Simulation summary

Within HISS, Mo₈Cr (space group I4/mmm, tetragonal) is found to have a calculated band gap Eg of 0.0 eV. A15 Ta₃Au was studied in r2SCAN+SOC, where its calculated band gap Eg equals 0.0 eV. Measurements on Ta3Au (Pm-3n) find a band gap of 0 eV (A15, a metal, no gap). In₃P₂As(010) (space group Cc, monoclinic) (6.3-Å-thick slab) was studied in hybrid DFT (HSE06), where its calculated band gap Eg equals 1.2 eV. Cu₈AgPd₅In₆Sn₄ (space group Pm, monoclinic) was studied in hybrid DFT (HSE06), where its calculated band gap Eg equals 0.0 eV. silver orthophosphate (space group R3c, rhombohedral) was studied in hybrid DFT (HSE06) (remark: doubtful), where its calculated band gap Eg equals 1.8 eV. Within r2SCANh, CaLaAgTe₃ (space group P2₁/m, monoclinic) is found to have a calculated band gap Eg of 1.5 eV. The (010) surface of B3PAsSb (space group Cm) (3.4 Å film) was studied in hybrid DFT (HSE06), where its calculated band gap Eg equals 1.9 eV. The (100) surface of Rh2InP (space group Pmmn) (7.1 Å film) was studied in HISS, where its calculated band gap Eg equals 0.0 eV. The (11-20) surface of HgZnO2 (space group R-3m) (8.0 Å film) was studied in hybrid DFT (HSE06), where its calculated band gap Eg equals 2.6 eV. Within hybrid DFT (HSE06), CoNi₃(11-20) (space group R-3m, rhombohedral) (6.1-Å-thick slab) is found to have a calculated band gap Eg of 0.0 eV. Within DFT (r2SCAN), the (10-11) surface of Co5Ge3 (space group P63/mcm) (5.6 Å film) is found to have a calculated band gap Eg of 0.0 eV. Within hybrid DFT (HSE06), Zr₂Te(100) (space group C2/m, monoclinic) (7.6-Å-thick slab) is found to have a calculated band gap Eg of 0.0 eV.